DFT results

Within r2SCAN, an O atom (bonded to 1 In and 2 Ga; to 1 In, 2 Ga and 1 Zn without the defect; 2.59 Å from the defect) at an O vacancy holding two H (charge +2; as one H on metal and a hydroxyl; the missing O was bonded to 2 In, 1 Ga and 1 Zn; nearest metals Zn at 2.0 Å, In at 2.2 Å, In at 2.3 Å, Ga at 2.5 Å and In at 3.4 Å) in a-InGaZnO (In:Ga:Zn = 1:2:1) (remark: not checked against measurements; a learned potential made the glass; without the cell's charged background, about 0.2 eV higher per unit of positive charge; with the core hole its sign may differ) is found to have an O 1s BE shift (initial state only) vs. mean O BE of the defect-free film of 0.93 eV and an O 1s binding energy shift in the initial-state approximation, relative to the same atom without the defect of 0.32 eV.

a single He atom inserted into amorphous Ta<sub>36</sub>Si<sub>14</sub>N<sub>50</sub> (averaged over cells, tunneling neglected) was studied in PBEsol + harmonic transition-state theory on rescaled r2SCAN geometries and vibrations (remark: not checked against measurements; a cell of the glass isn't fully settled; the settled glass's own saddles weren't calculated, which makes the barrier unsure; the glass itself settled at a site, which makes this unsure; a most stable site has a host atom moved to another place, and a lower one may have been missed; for H in metallic glasses such barriers are mostly above the measured ones; a learned potential made the glass; may be off by several orders of magnitude), where its log₁₀[D(25 °C)/(m²/s)] equals -49.2, its log₁₀[D(100 °C)/(m²/s)] equals -40.7 and its log₁₀[D(400 °C)/(m²/s)] equals -25.5.

A Ga atom (bonded to 5 O; 2.73 Å from the defect) at interstitial H (charge -1; as a hydroxyl; nearest metals Ga at 2.3 Å, Ga at 2.7 Å, Ga at 2.7 Å, Ga at 2.7 Å and In at 2.8 Å) in non-crystalline In-Ga oxide of metal composition In:Ga = 1:5 was studied in HSE06 on r2SCAN geometries (remark: such values missed their lab check; a learned potential made the glass; metals trap two of the electrons, and in HSE06 such forms are almost never as stable as charge +1; includes a lasting rearrangement of the glass), where its ⁷¹Ga QCC (C_Q) equals -13.7 MHz.

Within r2SCAN-D4//ωB97X-D3(BJ), the gas-phase ion-pair formation e⁻ + NbCl4(NEtMe) → NbCl3(NEtMe)⁺ + Cl⁻ + e⁻ (remark: not checked against measurements) is found to have a 0 K thermochemical threshold energy of 6.42 eV.

molybdenum substituted on a Si site at the CSL interface between C54-type TiSi<sub>2</sub>(001) and Si-terminated 3C-SiC(111) (substituting on the most compressed Si site, one solute atom per 0.59 nm², matched at 3:7 surface cells, rotated by 10.7°, SiC strained by 1.6% and 1%, with a the shortest axis and c the longest) was studied in r2SCAN (remark: not checked against measurements; an idealized interface, with no sites tried inside the SiC), where its segregation energy relative to a substitutional site in bulk TiSi<sub>2</sub> (negative = favorable segregation) equals -1.86 eV.

The reaction CH3* + H* → CH4(g) (recombinative desorption) at two bonded surface atoms (Ga-CH3 and N-H) on otherwise clean GaN(10-10) under +1.5% in-plane strain (surface cell area 1.35 nm²) was studied in r2SCAN+rVV10, where its TS distance between the C and H atoms that become bonded equals 1.37 Å, its d(Ga–C) at the TS (bond cleaved) equals 2.20 Å, its d(N–H) at the TS (bond cleaved) equals 1.45 Å and its lower bound on ν‡ (imaginary mode, absolute value) equals 1503 cm⁻¹.

Within PBEsol, bulk diffusion of phosphorus in bcc molybdenum (remark: the same calculation in r2SCAN missed its lab check) is found to have an energy of substitutional P relative to the lowest-energy P configuration there of 0.00 eV, an energy of the P_Mo–v_Mo pair above the most favourable P configuration there of 2.69 eV and an energy penalty for P as an interstitial or interstitialcy relative to its most stable state there of 4.06 eV.

Within ωB97M-V/SMD//B3LYP-D4, the aqueous cleavage of the Si-Cl bond of Si(SiH3)3-Cl (a cluster model of silicon after a halogen's etch) by NH3 (3 further explicit waters, etchant at 1 mol/L, associative path) (remark: this method missed its lab check; rough, as its top isn't a saddle) is found to have a ΔG‡ at 25 °C (maximum rise in G from the reactants or any prior minimum) of 39.3 kJ mol⁻¹, a log10 of the Eyring rate constant per bond (s⁻¹) at 25 °C and 1 M etchant of 5.9 and a base-10 logarithm of the second-order rate constant per bond in L/(mol·s) from the Eyring equation at 25 °C and infinite dilution of 5.9.

The etch step *Al + *OH + HF(g) + HF(g) → *Al-F + HF(g) + H2O(g) (HF turning OH into H2O, with a second HF as the proton's relay) on AlN(10-10) with coadsorbed OH (one on each surface Al) and H (one on each surface N) (0.93 nm² supercell) was studied in r2SCAN+rVV10 (remark: the surface is metastable, as it has a lower form), where its Al-F distance at the transition state (a bond that the reaction forms) equals 2.58 Å, its F-H distance at the transition state (a bond that the reaction forms) equals 1.17 Å, its O-H distance at the transition state (a bond that the reaction forms) equals 1.04 Å, its F···H distance in the TS, shorter of the two bonds that break equals 1.10 Å, its F···H distance in the TS, longer of the two bonds that break equals 1.40 Å and its scissile O–Al bond length in the transition structure equals 1.83 Å.

Within r2SCAN, As on O's site in bixbyite In2O3 (Ia-3) (net spin 1 μB at charge +4 and 0 μB at charge +3) (remark: it has rearranged away from the named sites; one charge is never the lowest (negative U); the host also self-traps holes; such energies were too low in their lab check) is found to have a vertical optical transition energy for hole ionization at q = +4 of 1.51 eV.

Within r2SCAN, a Ga atom (with a share of the trapped electrons; neighbours O at 1.85, 1.90 and 1.94 Å; nearest metal Ga at 2.67 Å; 1.68 Å from the defect) at an O vacancy (charge 0; the missing O was bonded to 2 Ga and 1 Zn; nearest metals Ga at 1.5 Å, Ga at 1.7 Å, Zn at 2.1 Å, Ga at 3.2 Å and In at 3.5 Å) in a-InGaZnO (In:Ga:Zn = 10:1:1) (remark: not checked against measurements; a learned potential made the glass; it may ionize in a larger cell; with the core hole its sign may differ) is found to have a Ga 1s BE shift (initial state only) vs. mean Ga BE of the defect-free film of 0.11 eV and a Ga 1s binding energy shift in the initial-state approximation, relative to the same atom without the defect of 0.18 eV.

Within rev-vdW-DF2, atomic I adsorbed on Co/Si-terminated CoSi(100) precovered with 2.6 acac per nm² (1.56 nm² cell, acac: acetylacetonate) (remark: the layer rearranges into a higher form than its reference, and a lower one may exist) is found to have a net Bader charge of the adsorbate of -0.40 e, a Δφ on adsorption of 0.09 eV and a top harmonic vibrational frequency of the adsorbed species of 107 cm⁻¹.